First-principles data

cubic Al$_{2}$Y (space group No. 227), antisite aluminum on the yttrium sublattice by PBEsol + defect scattering theory (remark: not checked against measurements) => residual resistivity per atomic percent in the dilute limit 32.4 μΩ cm per at.%
reaction Ir(acac)* + H* → Ir* + Hacac* on Ir(211), Hacac: acetylacetone (enol), acac: acetylacetonate by harmonic transition-state theory on optB88-vdW//rev-vdW-DF2 (remark: the same calculation in rev-vdW-DF2 missed its lab check on barriers; a much lower path may exist; DFT didn't follow the whole path) => lg(k$_{f}$/s⁻¹) at 200 °C, site-normalised, unit coverages 1.5, lg(k$_{f}$/s⁻¹) at 300 °C, site-normalised, unit coverages 3.6, lg(k$_{f}$/s⁻¹) at 400 °C, site-normalised, unit coverages 5.0, common logarithm of the rate constant of the back reaction in s⁻¹ per site, at 300 °C and unit coverages 8.6
amorphous multicomponent oxide with In, Ga and Zn cations in a mole ratio of 2:1:1, O atom (bonded to 2 In, 1 Ga and 1 Zn; 3.29 Å from the defect) at interstitial H (charge +1; as a hydroxyl; nearest metals In at 2.6 Å, Ga at 2.6 Å, In at 2.7 Å, Ga at 2.8 Å and In at 2.8 Å) by DFT (r2SCAN) (remark: not checked against measurements; a learned potential made the glass; without the cell's charged background, about 0.2 eV higher per unit of positive charge; with the core hole its sign may differ) => ΔE$_{B}$(O 1s, initial state) with respect to the pristine-film O average 0.17 eV, initial-state ΔBE(O 1s) vs. the same atom without the defect 0.14 eV
CH$_{2}$NH(a) → CH$_{2}$N(a) + H(a) on the Cu(111) facet by harmonic transition-state theory on r²SCAN+rVV10//rev-vdW-DF2 (remark: the same calculation in rev-vdW-DF2 missed its lab check on barriers) => log10 of the rate constant of the forward reaction in s⁻¹ at 200 °C 1.0, log10 of the rate constant of the forward reaction in s⁻¹ at 300 °C 3.1, log10 of the rate constant of the forward reaction in s⁻¹ at 400 °C 4.5, common logarithm of the rate constant of the back reaction in s⁻¹ per site, at 300 °C and unit coverages 2.3, base-10 logarithm of the reactive sticking coefficient at 300 °C -5.4
amorphous Ta$_{2}$O$_{5}$ with 4.7×10¹⁴ OH/cm², reaction O-H* + HfCpCl3 → O-HfCl3* + CpH (HfCpCl3 = trichloro(cyclopentadienyl)hafnium), at a gas pressure of 10 Pa, in a 1.27 nm² simulation cell by transition-state theory on HSE06-D3(BJ)//r²SCAN+rVV10 (remark: r2SCAN+rVV10 missed its lab check on sticking probabilities; includes a surface proton's move; one patch of a glass that a learned potential made; other bonds change too; the slab has a lower form; with estimated vibrations) => common logarithm of the forward reaction rate coefficient (per second, from the adsorbed state) at 250 °C -0.7
hydrolysis of the Ge–N bond by liquid water in the Ge(OH)$_{3}$-NHGe(OH)$_{3}$ cluster model of an oxidized germanium nitride surface, 3 additional explicit water molecules, pure water, associative mechanism by PBE0-D3(BJ)/SMD//B3LYP-D4 (remark: this method missed its lab check; the change with temperature is unreliable) => log10(k$_{Eyring}$/s⁻¹) per bond at 80 °C in pure water 3.1, log10(k$_{Eyring}$/s⁻¹) per bond at 160 °C in pure water 3.1
monoclinic HfO$_{2}$ (space group No. 14), tungsten in an interstitial position by DD-RSH-CAM (remark: a lower state may be missing; spin-orbit coupling matters here, and is left out; less sure for a partly filled d or f shell; this method missed its lab check) => E(+3/+2) - E$_{VBM}$ 3.89 eV, E$_{CBM}$ - E(+3/+2) 2.89 eV, E(+2/+1) - E$_{VBM}$ 4.51 eV, E$_{CBM}$ - E(+2/+1) 2.28 eV, E(+1/0) - E$_{VBM}$ 5.25 eV, E$_{CBM}$ - E(+1/0) 1.54 eV
vertical heterostructure of one InSe monolayer on one polar α-In$_{2}$Se$_{3}$-type Al$_{2}$Te$_{3}$ monolayer, 1×1 InSe overlayer on the sixfold side of a 1×1 polar layer strained to match it, polarization directed away from the overlayer by rev-vdW-DF2 with spin-orbit coupling (remark: not checked against measurements) => valence-band maximum (VBM) aligned to the vacuum above the slab (at a fraction 0.22 of the Γ→M line) -5.578 eV, proportion of the valence-band-edge state localised in layer 1 from the bottom 93 %, proportion of the valence-band-edge state localised in layer 2 from the bottom 7 %, CBM with respect to the top-surface vacuum level (at 0.91 of the distance from Γ to M) -4.886 eV, fraction of the CBM state localized on layer 1 from the bottom 94 %, fraction of the CBM state localized on layer 2 from the bottom 6 %
gaseous Ta(OMe), name: methoxotantalum by r²SCAN-D4//ωB97X-D3(BJ) (remark: not checked against measurements; a ground state's spin is unsure) => adiabatic ionisation potential (AIP) 6.22 eV
HfO$_{2}$($\bar{1}$11) (monoclinic phase, bare surface), reaction Hf(CF3COO)2* + CF3COOH(g) → Hf(CF3COO)3* + H* (on O) at a top Hf atom (originally bonded to 6 O), surface area of 1.31 nm² per cell by r²SCAN+rVV10 (remark: not checked against measurements; a state may be metastable) => ΔE$_{rxn}$ for the ligand-uptake step -2.35 eV
θ-Al2O3 (space group C2/m), vacancy of O next to interstitial H, charge -1, at a 3-fold site of O, Cs symmetry, atom: the defect's H, with 2 Al as neighbours by DFT (r2SCAN) => largest principal self-force constant with all other atoms frozen 16.8 eV/Å², middle eigenvalue of the on-site force-constant matrix with all other atoms held fixed 10.2 eV/Å², on-site IFC (softest axis, other atoms fixed) 4.85 eV/Å², harmonic ZPE(H) − ZPE(D) 88 meV
cubic GaSb (space group No. 216), intrinsic-type stacking fault on the (111) plane, n = 10×10²⁰ cm⁻³ by DFT (r2SCAN) (remark: not checked against measurements) => fault energy per unit area 41.5 mJ/m²